Formula  Symmetry  Method  ΔHf [eV atom⁻¹]
Ta2RhPt  Cmmm  DFT-r2SCAN  -0.6